First-principles data

Sn3Si2 in Cm by SevenNet-0 (machine-learned potential) => bulk modulus B_0 51 GPa
hexagonal close-packed Al, initially HCP by GGA-PBE => bulk modulus B_0 74 GPa [lab value: Al (Fm-3m): bulk modulus = 72 GPa (298 K)]
Al5P4As in Cm by GFN1-xTB (tight binding) => bulk modulus B_0 69 GPa
orthorhombic ordered InP0.25As0.5Sb0.25 in Pmm2, #25 by PET-OMat-S (machine-learned potential) => bulk modulus B_0 46 GPa
trigonal ordered Sn1.5Ge0.5C in P3m1, #156 by MACE-MPA-0 (machine-learned potential) => bulk modulus B_0 81 GPa
HfNbO4 in Pmn21 by PET-OMat-S (machine-learned potential) => bulk modulus B_0 209 GPa
rhombohedral BiSb in R3m, #160 by PBE+D3(BJ) => bulk modulus B_0 41 GPa
L12 Pt3In in Pm-3m, #221 by r²SCAN => bulk modulus B_0 220 GPa